compound, case, method, remark, A_iso(⁶⁹Ga) [MHz], dipolar hyperfine coupling T(⁶⁹Ga) (A∥ = A_iso + 2T) [MHz]
GaN, "iron-indium pair (Fe_{Ga}–In_{Ga}), charge 0, spin 5/2, about Cs symmetry, nucleus: Ga with 4 N at 1.94 to 1.95 Å, 3.24 Å from the atom with the most spin, mean of 2 alike", DD-PBE0 on HSE06 geometries, the isotropic part lacks core polarization, 6.91, 0.96